Computed values

MgHg3SeTe3 [R3m, #160], (11-20) surface, film 4.5 angstroms in thickness / r2SCAN meta-GGA / electron affinity: 3.69 eV
NaLiSn2Br6 [R3, #146], Ga_Sn (site 1 of 2), substitution level 1/6 / r2SCAN meta-GGA / lattice constant a: 7.444 Å / lattice constant c: 20.24 Å / mean distance from the doped site to its 6 nearest neighbours: 2.964 Å / change in volume per atom: -0.252 %
Ca3EuBi2Sb4 [Cm] / GGA-PBEsol / energy of formation: -0.77 eV per atom
Sr2BiSbO2S3 [Cm, #8] / BLYP (remark: doubtful: it includes the strain energy of another functional's geometry) / energy of mixing from Sr2Sb2O2S3 and Sr2Bi2O2S3 in the C2/m structure: -0.253 meV/atom
BaRh3Ge2 [P6/mmm], La substituting for Ba, 1 in 6 / vdW-DF3-opt1 (remark: doubtful: it includes the strain energy of another functional's geometry) / substitution energy: -0.95 eV
Rb2Li2SeTe [P4mm] / vdW-DF-cx / volume: 29.0 Å³ per atom
YSc2S3 [P-3m1], (11-20) surface, 7.4 Å film / GGA-PBEsol / work function: 3.04 eV
LaPtCu4 [F-43m, #216] / HISS / density of states within about 0.4 eV of the Fermi level: 0.384 states/eV per atom
W4MoGe5Si5 [P1, #1], Bi_Ge (next to 2 Ge, 3 Si and 5 W), substitution level 1/10 / GGA-PBEsol / density of states within about 0.4 eV of the Fermi level: 0.210 states/eV per atom
Ca2RhIr3Sn4 [P-4m2, #115], V_Sn (q = 0) (site 2 of 3), 30 atoms per supercell / SG4 / density of states within about 0.4 eV of the Fermi level: 0.487 states/eV per atom
Pb3Sn2S3Se2 [I4mm], (110) surface, 8.9 Å film / WC / ionization potential: 4.31 eV
La2BiTe [R-3m, #166], (11-20) surface, film 9.2 angstroms in thickness / HSE06 hybrid DFT / work function: 3.09 eV
Sc2GaAlN4 [Pm, #6], Al_Sc (q = 0) (site 1 of 2), 32 atoms per supercell / DD-r²SCANH / theoretical widest gap near the Fermi level: 4.334 eV / theoretical gap between filled and empty levels: 4.334 eV
WTi2VO8 [Cmmm, #65] / GGA-PBEsol (remark: not the ground state) / density of states within about 0.4 eV of the Fermi level: 0.492 states/eV per atom / spin polarisation near the Fermi level: 40.95 % / shear modulus (Hill average): 103.4 GPa / Young's modulus (Hill average): 268.9 GPa / largest spin moment on one atom: 1.471 μB / Poisson's ratio (Hill average): 0.300
Nb5W4 [I4/mmm, #139], Hf_Nb (8-fold site), substitution level 1/15 / HSE06 hybrid DFT / substitution energy: 0.51 eV
YAu4 [C2/m], Ag substituting for Au, 1 in 24 / r2SCAN meta-GGA / density of states within about 0.4 eV of the Fermi level: 0.270 states/eV per atom
Ti2Ga5 [P4/mbm, #127] / GGA-PBEsol / density of states within about 0.4 eV of the Fermi level: 0.551 states/eV per atom
Hf6NO [R-3, #148], (11-20) surface, film 11.0 angstroms in thickness / GGA-PBEsol / work function: 3.41 eV
LaAlSi2 [P-3m1, #164], (11-20) surface, film 6.2 angstroms in thickness / r2SCAN meta-GGA (remark: doubtful) / density of states within about 0.2 eV of the Fermi level: 0.272 states/eV per atom
W2MoVTe8 [P3m1, #156], Vac_Te (q = 0) (site 2 of 8), 36 atoms per supercell / r²SCAN+rVV10 / net spin moment of the cell: 5 μB / largest spin moment on one atom: 1.983 μB
NiAs-type AuSn, W_Au, substitution level 1/16 / PET-OMat-S (machine-learned potential) / substitution energy: 2.48 eV
β-GaSe, C_Se, substitution level 1/16 / r²SCAN+D3(BJ) / lattice constant a: 3.733 Å / lattice constant c: 15.83 Å / mean distance from the doped site to its 3 nearest neighbours: 1.965 Å / change in volume per atom: -2.867 %
Ca2Pd6As3 [P-62m, #189], (10-10) surface, film 18.9 angstroms in thickness / r2SCAN meta-GGA / work function: 3.74 eV
Ti6In2N [Fm-3m, #225], (111) surface, film 14.3 angstroms in thickness / HSE06 hybrid DFT / density of states within about 0.2 eV of the Fermi level: 0.631 states/eV per atom
RuCoCuAl [F-43m, #216], (110) surface, film 8.2 angstroms in thickness / r2SCAN meta-GGA / net moment: 0.61 μB per atom
In4AlP3Sb2 [I-4m2, #119], Te_Sb, substitution level 1/6 / HSE06 hybrid DFT (remark: doubtful: the k-mesh, or the interpolation on it, may be too coarse) / theoretical widest gap near the Fermi level: 0.784 eV
SnPtSe4 [P-3m1, #164] / rVV10 / density of states within about 0.4 eV of the Fermi level: 0.215 states/eV per atom
SrHN [I4mm], (110) surface, 7.9 Å film / HLE17 (remark: doubtful: the cell's symmetry or starting geometry may have kept it from a lower structure) / ionization potential: 3.03 eV
MgLa2P2 [P4/mbm, #127] / HSE06 hybrid DFT / density of states within about 0.2 eV of the Fermi level: 0.137 states/eV per atom
Au5Cu4 [I4/mmm] / r²SCAN+SOC / density of states within about 0.2 eV of the Fermi level: 0.272 states/eV per atom
epsilon-In2S3, (11-20) surface, film 13.1 angstroms in thickness / HSE06 hybrid DFT / electron affinity: 5.48 eV
Ta4Al5 [I4/mmm, #139], (100) surface, film 8.8 angstroms in thickness / r²SCAN+SOC / surface energy: 2.08 J/m²